Calculated properties

Te-doped GaSb (F-43m, 6.25% of Sb sites substituted, 1.1×10²¹ cm⁻³) (periodic impurity array (q = 0), undoped r2SCAN+rVV10 latt. params., w/o SOC) was studied in r²SCAN (remark: the same calculation in HSE06 missed its lab check), where its calculated doping-induced band gap change between the host-like band edges equals -0.021 eV.

Cl at an interstitial site in low-density amorphous InGaZnO$_4$, ρ = 5.24 g cm⁻³ (charge -1, as a chloride ion, with Cl bonded to In at 2.60 Å) was studied in r²SCAN (remark: a learned potential made the glass), where its ω$_{max}$ of the defect (harmonic, host fixed) equals 219 cm⁻¹ and its Bader charge of that Cl equals -0.71 e.

The etch step (*N)2(*NH)Sn(NH2) + HCl(g) → (*N)2(*NH)SnCl + NH3(g) (HCl replacing NH2; Sn in place of the reacting Si atom) on β-Si$_3$N$_4$(0001) with 6.0 × 10¹⁴ NH$_2$/cm² and 6.0 × 10¹⁴ NH/cm² (cell area 1.50 nm²) was studied in HSE06-D3(BJ)//r2SCAN+rVV10 with a ωB97M-V cluster correction (remark: r2SCAN+rVV10 missed its lab check on barriers; a higher saddle may lie on the way; the saddle covers only a later part of the step; the saddle covers only part of the step), where its reverse activation energy relative to the adsorbed products equals 0.28 eV.

A C atom (bonded to 3 H and N; one of 8 alike) of intact adsorbed Sn(NMe2)4 on bare TiN(100) (coverage 0.86 per nm²) was studied in r2SCAN ΔSCF on r2SCAN+rVV10 geometries (remark: its lab check passed, but had no case like this; at best metastable, as a reacted form is lower; the hole is probably overscreened in this small cell), where its C 1s BE (vs. E$_F$, one-point calibration to experiment) equals 286.74 eV.

The complex formed by a B-for-C substitution and a B-for-Si substitution in 3C-carborundum (F$\bar{4}$3m) (3C polytype, charge -1, spin 1/2, about C3v symmetry, nucleus: B with 3 Si at 1.93 Å and 1 B at 2.06 Å, part of the defect and with the most spin) was studied in DD-PBE0 on HSE06 geometries, where its a$_{iso}$(¹¹B) equals 50.7 MHz, its dipolar hyperfine coupling T of ¹¹B (A∥ = a$_{iso}$ + 2T) equals 24.5 MHz, its C$_Q$(¹¹B) equals 2.51 MHz and its Voronoi atomic spin population ρ equals 0.364 electrons.

Within a mean-field microkinetic model on rev-vdW-DF2 (worse than guessing on published processes), thermal-mode ALD of Mo$_5$Si$_3$, step 1 MoF$_5$, step 2 SiH$_3$Cl, on the Si-terminated Mo$_5$Si$_3$(110) growth surface (doses: 10 Pa for 2 s then 100 Pa for 10 s, with 5 s purges) (remark: this model missed its lab check; growth from the precursor alone may be false; some by-products' volatility is assumed; saturation is unsure, as dense layers rebuild the surface; self-limited growth, off the film's composition) is found to have a net areal density of Mo atoms added per cycle at 200 °C of 0.23 atoms/nm² and a net areal density of Si atoms added per cycle at 200 °C of 0.019 atoms/nm².

Within PBEsol, adsorbed P* on the (100) facet of copper (Fm$\bar{3}$m) (unreconstructed vicinal (9 $\bar{1}$ 1) surface, steps along [011], terrace width 11.4 Å, one P per 7.6 Å of step length, P at a step site, bound to 2 step-edge and 2 terrace Cu atoms) (remark: converged only to about 0.04 eV) is found to have a work function change relative to the clean surface of 0.32 eV.

Within harmonic transition-state theory on r2SCAN+rVV10//rev-vdW-DF2, CHNH$_2$* dissociation to CNH$_2$* + H* on the RuAl(110) surface exposing both Al and Ru (remark: the same calculation in rev-vdW-DF2 missed its lab check on barriers; the slab's lower magnetic state isn't used) is found to have a log10 k$_{fwd}$ (s⁻¹) at 200 °C of 10.0, a log10 k$_{fwd}$ (s⁻¹) at 300 °C of 10.6, a log10 k$_{fwd}$ (s⁻¹) at 400 °C of 11.0 and a lg(k$_{rev}$/s⁻¹) at 300 °C, site-normalised, unit coverages of 1.1.

an additional H atom in a-W$_{64}$B$_{20}$N$_{16}$ (one structural model, bottleneck (highest saddle) of the easiest percolating pathway, distances to W: 1.74, 1.79, 1.86 Å) was studied in r²SCAN (remark: a learned potential made the glass), where its imaginary vibrational frequency of H in the fixed host, lowest of three modes equals 596 cm⁻¹, its second-highest of the three vibrational frequencies of H in the frozen host equals 1398 cm⁻¹ and its highest of the three H vibrational frequencies with host atoms fixed equals 2134 cm⁻¹.

Within ωB97M-V//r2SCAN+rVV10, the reaction MgCl2(CH3CN)* + 2 H* (on O) → Mg vacancy holding 2 H + MgCl2(CH3CN)(g) at a top Mg atom (originally bonded to 5 O) on pristine MgO(100) surface (1.41 nm² supercell) (remark: not checked against measurements; a state may be metastable) is found to have an energy cost of releasing the etch product from the surface into the gas phase of 2.71 eV.

Within rev-vdW-DF2, the elementary step Si$_2$H$_6$* → 2 SiH$_3$* on a NbSi$_2$(10$\bar{1}$2) slab with Si termination and 7.8 CH$_3$O/nm² precoverage (supercell area of 1.53 nm²) (remark: the surface itself rearranges; the barrier may be too low, as DFT didn't follow the whole path) is found to have a Si···Si distance in the TS, breaking bond of 2.94 Å, a modulus of the imaginary harmonic frequency of the transition structure on a rigid slab of 217 cm⁻¹, a net adsorbate charge at the transition state from Bader analysis of -0.30 e and a ZPE difference between transition state and initial state of -0.04 eV.

Within RPBE+D4, Ti at the Ir(111)/bilayer graphene coincidence interface (0.83 nm² per solute atom, 13:16 coincidence of surface unit cells, 13.9° in-plane rotation, strain in graphene of -0.5% and -0.5%) (remark: not checked against measurements; an idealized interface, with no sites tried inside the graphene) is found to have an E$_{seg}$ at the most favorable segregation site, relative to a substitutional site in bulk Ir (negative if bound) of -0.52 eV.

Within rev-vdW-DF2, the Si-terminated tetragonal MoSi$_2$(112) surface with one Si atom at 0.5 Å depth replaced by Sc (off-site relaxation of Sc) is found to have a z(Sc) − z(top atoms of clean surface) of 0.59 Å, a shift of Sc from its lattice site of 1.72 Å, a minimum Sc–Si interatomic distance of 2.57 Å, a minimum Sc–Mo interatomic distance of 2.90 Å, a q$_{Bader}$(Sc) of 1.32 e and a maximum displacement of the host atoms of 1.17 Å.

Within r²SCAN, an In atom (bonded to 6 O; 3.50 Å from the defect) at an O vacancy (charge +2; the missing O was bonded to 3 In and 1 Zn; nearest metals In at 2.2 Å, In at 2.3 Å, Zn at 2.7 Å, In at 2.7 Å and In at 3.4 Å) in amorphous In-Zn oxide (In:Zn = 5:1) (remark: not checked against measurements; a learned potential made the glass; without the cell's charged background, about 0.2 eV higher per unit of positive charge; with the core hole its sign may differ) is found to have an initial-state In 1s core-level binding energy shift relative to the In average in the defect-free film of -0.12 eV and an In 1s BE shift (initial state only, same atom, defective minus pristine) of -0.04 eV.

the reaction Rh(acac)(cod)(g) + BH3(g) → Rh(s) + BH2OC(CH3)(CHC(CH3)(O))(g) + 19/20 CHCCHCHCCH(g) + 23/10 CH4(g) (acac: acetylacetonate, cod: 1,5-cyclooctadiene) was studied in rev-vdW-DF2 (remark: this method missed its lab check, putting depositions too far uphill), where its reaction energy (electronic) equals 0.85 eV, its Gibbs reaction energy at 200 °C, all gases at 1 bar each equals -1.41 eV, its Gibbs reaction energy at 300 °C, all gases at 1 bar each equals -1.84 eV and its Gibbs reaction energy at 400 °C, all gases at 1 bar each equals -2.27 eV.

thermal ALD of Mo on Mo(110) from MoCl4, then AlH3(N(CH3)3) (doses: 10 Pa for 2 s then 100 Pa for 10 s, with 5 s purges) was studied in a mean-field microkinetic model on r2SCAN+rVV10//rev-vdW-DF2 (worse than guessing on published processes) (remark: this model missed its lab check; saturation is unsure, as dense layers rebuild the surface; the cycles deposit an excess of the co-reactant's metal, off the film's composition, with solid C favoured; the co-reactant alone keeps depositing its own metal), where its net areal density of Mo atoms added per cycle at 300 °C equals 24 atoms/nm².

Within r²SCAN, the F-O pair (F off-centre on a vacant Ir site and O off-centre on a vacant Ir site) in Ir (Fm-3m) (108-site supercell, 4.32 Å apart, on lattice sites 4.72 Å apart, sharing no host neighbours, F beside 3 Ir, O beside 3 Ir) (remark: this method missed its lab check on indium's pairs in Cu and Ag; may include binding to the vacancies beside the guests; the interaction reaches far, so further shells and periodic images may matter) is found to have a binding energy of the complex (positive if association is favoured) of 0.144 eV.

antipolar orthorhombic (Pbca) Hf0.5Zr0.5O2 with Mg on 3.12% of the cation sites and W on 3.12% of the cation sites (stress-free, one quasi-random Hf15Zr15MgWO64 cell) was studied in LDA (remark: not checked against measurements), where its energy above the polar orthorhombic phase (Pca2_1) equals -16.0 meV per formula unit.

C-doped AlP (F-43m, 6.25% of Al sites substituted, 1.5×10²¹ cm⁻³) (neutral dopants on a regular lattice, r2SCAN cell of the dopant-free crystal, SOC off) was studied in TASK on r2SCAN geometries (remark: not checked against measurements), where its calculated mean energy of the minority-spin in-gap impurity band above the valence band maximum equals 2.13 eV, its calculated minimum energy E$_{min}$ of the impurity-derived minority-spin gap states (vs. VBM) equals 1.93 eV, its calculated upper edge of the minority-spin impurity band in the gap, measured from the valence band maximum equals 2.21 eV, its degree of filling of the minority-spin dopant band in the forbidden gap equals 3 %, its degree of localisation on C of the minority-spin impurity band in the gap equals 25 % and its contribution of the atoms neighboring C to the minority-spin in-gap impurity band equals 43 %.

Within HISS, a near-interface Ga vacancy with added H in an amorphous HfO$_2$/amorphous InGa$_3$Zn$_2$O$_8$ stack (a-InGa$_3$Zn$_2$O$_8$ side of interface 1, d = 3.0 Å) (remark: one site in one model; the defect moves or rebonds away from this site; includes a wider rearrangement of the stack; the passivant doesn't stay bonded at the defect; not checked against measurements) is found to have a binding energy of H relative to a free H atom (positive if bound), charge state +3 before and after binding of 5.26 eV.

Within PBEsol on r2SCAN+rVV10 geometries, an unsupported 6-cation-layer Hf$_{0.5}$Zr$_{0.5}$O$_2$ ($\bar{1}$11) slab cleaved from the monoclinic P21/c phase (Hf and Zr in alternate planes, bare, doped with 1 Ta for Hf and 1 N for O per 44 Å² cell, dopants in the second cation layer) (remark: the same calculation in r2SCAN+rVV10 missed its lab check) is found to have a segregation energy relative to the film centre, negative if favourable of -0.184 eV per Ta.

Within LAK ΔSCF on r2SCAN geometries, an In atom (with a share of the trapped electrons; neighbours O at 2.08, 2.13, 2.27 and 2.44 Å; nearest metal In at 2.90 Å; 1.73 Å from the defect) at an O vacancy (charge 0; the missing O was bonded to 3 In; nearest metals In at 1.7 Å, In at 2.1 Å, In at 2.5 Å, In at 3.1 Å and In at 3.1 Å) in amorphous In-Ga-Zn oxide (In:Ga:Zn = 4:1:1) (remark: not checked against measurements; a learned potential made the glass; it may ionize in a larger cell) is found to have an In 3d BE shift vs. mean In BE of the defect-free film of -0.27 eV.

The complex formed by a Si-for-Ga substitution and a Zn-for-Ga substitution in zincblende gallium monophosphide (defect charge 0, Cs point symmetry) was studied in r²SCAN, where its average Si–P bond length (4 bonds of the defect Si, 64-site supercell, single k-point) equals 2.285 Å and its net μ$_{spin}$ equals 0 Bohr magnetons.

Within DD-PBE0 on HSE06 geometries, a Co-for-Ge substitution in tetragonal germanium oxide (charge -2, spin 3/2, about D2h symmetry, nucleus: Co with 6 O at 2.01 Å, part of the defect and with the most spin) (remark: transition-metal guests' couplings missed their lab check; the orbital term is left out, and may be large) is found to have a ⁵⁹Co isotropic hyperfine parameter a of -172 MHz and a ⁵⁹Co anisotropic HFCC T (A$_∥$ = a$_{iso}$ + 2T) of -32.8 MHz.

Within r2SCAN+rVV10, the reaction O-H* + (O)2WF4* → (O)3WF3* + HF (later ligand exchange; following O-H* + WF6 → O-WF5* + HF and then O-H* + O-WF5* → (O)2WF4* + HF; the grafted W is bonded to two O and one OH of the surface) on hydroxylated α-Al2O3(0001), with 15.3 bridging OH per nm² (1.37 nm² cell) is found to have a zero-point energy correction to the activation energy of -0.04 eV and a ZPE change from reactants to separated products of -0.13 eV.

Within r2SCAN ΔSCF, a vacancy of Al next to interstitial H in zinc-blende AlAs (F-43m) (charge -2, atom: Al with 4 As at 2.41 to 2.49 Å, 3.9 Å from the defect) (remark: such values missed their lab check, which had only other elements; one k-point can split like atoms by about 0.3 eV) is found to have an Al 2p core-level shift relative to the perfect crystal of -0.79 eV, an initial-state contribution to the Al 2p core-level shift relative to the perfect crystal of -0.79 eV and a final-state relaxation contribution to the Al 2p BE shift from the perfect-lattice value of 0.00 eV.

a Se vacancy with added N close to the interface between amorphous Al$_2$O$_3$ and the underlying monolayer WSe$_2$ (defect depth 1.6 Å from interface 1, host monolayer WSe$_2$) was studied in r2SCAN+rVV10 (remark: one site in one model; includes a wider rearrangement of the stack; not checked against measurements), where its binding energy of N relative to a free N atom (positive if bound), charge state 0 before and after binding equals 6.63 eV, its binding energy of N relative to a free N atom (positive if bound), charge state -1 before and after binding equals 7.40 eV, its ΔE$_b$ (positive if bound) vs. a free N atom, E$_F$ = E$_v$ of monolayer WSe$_2$ equals 6.63 eV, its binding energy of N relative to the free atom (positive = bound), Fermi energy at the gap centre of monolayer WSe$_2$ equals 7.04 eV and its N binding energy vs. the free atom, positive when bound, E$_F$ at the 1L-WSe$_2$ CBM equals 7.40 eV.

Within transition-state theory on r2SCAN+rVV10, one HCl molecule in normal-density SiO$_2$ continuous random network generated by bond switching (at one cell's bottleneck, in a ring of 9 Si and 9 O atoms, centred 1.92 Å from the nearest atom of the undisturbed glass, closest contact H to O 2.20 Å) (remark: not checked against measurements; the glass is a bond-switching model; uncertain by an order of magnitude or more; a real film may be far more permeable) is found to have a log₁₀ gas permeability in mol·m/(m²·s·Pa), that cell, dilute limit, 200 °C of -29.9, a log₁₀ gas permeability in mol·m/(m²·s·Pa), that cell, dilute limit, 400 °C of -25.5 and a log₁₀ gas permeability in mol·m/(m²·s·Pa), that cell, dilute limit, 900 °C of -20.9.

thermal-mode ALD of Al$_3$Sc, step 1 ScCl$_3$, step 2 Al(C$_2$H$_5$)$_3$, on the Al$_3$Sc(111) growth surface with both Al and Sc in the terminating layer (doses: 10 Pa for 2 s then 100 Pa for 10 s, with 5 s purges) was studied in a mean-field microkinetic model on optB88-vdW//rev-vdW-DF2 (worse than guessing on published processes) (remark: this model missed its lab check; the cycles deposit an excess of the co-reactant's metal, with solid Al4C3 favoured), where its net areal density of Sc atoms added per cycle at 100 °C equals 0.0054 atoms/nm².

gaseous BCl2(OtBu) (name: (tert-butoxy)dichloroborane) was studied in binary-encounter-Bethe (BEB) theory on Hartree-Fock orbitals with an ωB97M-V threshold (remark: this method missed its lab check), where its maximum total EI cross section equals 18.7 Å².

A C atom (bonded to 3 H and In; C-In 2.16 Å) of intact adsorbed InMe3 on pristine ($\bar{1}$11) facet of m-ZrO$_2$ (at a coverage of 0.75/nm²) was studied in PBEsol ΔSCF on r2SCAN+rVV10 geometries (remark: its lab check passed, but had no case like this), where its C 1s binding energy (referenced to the vacuum level of the adsorbate-free surface, calibrated to one measured line) equals 288.44 eV.

Zn2SnO4 (P4122) with Ga on 12.5% of the Zn sites (3.1×10²¹ cm⁻³) (periodic array of neutral dopants, site beside 6 O, at the undoped r2SCAN lattice, site symmetry 2, no spin-orbit coupling) was studied in TASK on r2SCAN geometries (remark: the same calculation in HSE06 missed its lab check; another form is close in energy, and other methods may prefer it), where its electron conductivity effective mass equals 0.618 m0 and its plasma energy E$_p$ without background dielectric screening equals 2.63 eV.